1. Pca2₁ ZrO$_2$ with Sr on 6.25% and Ta on 12.5% of the cation sites, σ = 0, single SQS configuration, Zr$_{26}$Ta$_4$Sr$_2$O$_{64}$: r²SCAN+rVV10 (remark: not checked against measurements) direction-averaged optical permittivity 5.05
2. Al-W co-doped m-HfO$_2$ (P21/c), 6.25 cat% Al and 3.12 cat% W, σ = 0, single SQS configuration, Hf$_{29}$Al$_2$WO$_{64}$: r²SCAN+rVV10 (remark: not checked against measurements) direction-averaged optical permittivity 4.59
3. P21/c polymorph of ZrO$_2$ with an overall cation-site Al occupancy of 12.5%, a compensating O-site vacancy fraction of 3.12% and the dopants ordered to fill contiguous cation planes one at a time, perpendicular to the polar polymorph's c axis, fully relaxed Zr$_{28}$Al$_4$O$_{62}$ supercell: LDA (remark: not checked against measurements) direction-averaged optical permittivity 4.99
4. Pca2₁ HfO$_2$ with Y on 3.12% and V on 3.12% of the cation sites, σ = 0, single SQS configuration, Hf$_{30}$YVO$_{64}$: r²SCAN+rVV10 (remark: not checked against measurements) direction-averaged optical permittivity 4.84
5. polar orthorhombic (Pca21) ZrO2 with Tb on 12.5% of the cation sites and compensating vacancies on 3.12% of the O sites, stress-free, one quasi-random Zr28Tb4O62 cell: HSE06 (remark: not checked against measurements; a more distorted form of the stress-free polar phase is lower) direction-averaged optical permittivity 4.52
6. Pca2₁ ZrO$_2$ with Ba on 3.12% and Mo on 3.12% of the cation sites, σ = 0, single SQS configuration, Zr$_{30}$BaMoO$_{64}$: r²SCAN+rVV10 (remark: not checked against measurements) direction-averaged optical permittivity 5.16
7. polar orthorhombic (Pca21) HfO2 with Al on 3.12% of the cation sites, Y on 3.12% of the cation sites and compensating vacancies on 1.56% of the O sites, stress-free, one quasi-random Hf30AlYO63 cell: r²SCAN+rVV10 (remark: not checked against measurements) direction-averaged optical permittivity 4.63
8. La-doped m-HfO$_2$ (P21/c, 12.5% cation substitution, charge-compensating vacancies at 3.12% of O sites, dopants sequentially filling neighboring cation planes normal to the polar-phase b axis), fully relaxed Hf$_{28}$La$_4$O$_{62}$ supercell: r²SCAN+rVV10 (remark: not checked against measurements) direction-averaged optical permittivity 4.55
9. Sc-doped tetragonal (P42/nmc) ZrO$_2$ with Sc on 12.5% of cation sites and compensating vacancies on 3.12% of O sites, epitaxially strained to the (001) plane of the polar phase at +2% biaxial strain, in its own lowest-energy orientation, single Zr$_{28}$Sc$_4$O$_{62}$ SQS: LDA (remark: not checked against measurements; the tetragonal cell is distorted, and is tetragonal only on average) direction-averaged optical permittivity 5.14
10. monoclinic (P21/c) HfO$_2$ with S on 6.25% of the anion sites, fully relaxed Hf$_{32}$O$_{60}$S$_4$ supercell: r²SCAN+rVV10 (remark: not checked against measurements) direction-averaged optical permittivity 5.03
11. Pca2₁ HfO$_2$ with Y on 6.25% and V on 6.25% of the cation sites, σ = 0, single SQS configuration, Hf$_{28}$Y$_2$V$_2$O$_{64}$: PBEsol (remark: not checked against measurements) direction-averaged optical permittivity 5.37
12. La-W co-doped m-HfO$_2$ (P21/c), 6.25 cat% La and 3.12 cat% W, σ = 0, single SQS configuration, Hf$_{29}$La$_2$WO$_{64}$: HSE06 (remark: not checked against measurements) direction-averaged optical permittivity 4.31
13. Sc-V co-doped m-Hf$_{0.5}$Zr$_{0.5}$O$_2$ (P21/c), 9.38 cat% Sc and 9.38 cat% V, σ = 0, single SQS configuration, Hf$_{13}$Zr$_{13}$Sc$_3$V$_3$O$_{64}$: r²SCAN (remark: not checked against measurements) direction-averaged optical permittivity 4.98
14. Al-doped tetragonal (P42/nmc) Hf$_{0.25}$Zr$_{0.75}$O$_2$ with Al on 6.25% of cation sites and compensating vacancies on 1.56% of O sites, σ = 0, single SQS configuration, Zr$_{23}$Hf$_7$Al$_2$O$_{63}$: r²SCAN+rVV10 (remark: not checked against measurements; the cell is held, and may deform if free) direction-averaged optical permittivity 4.90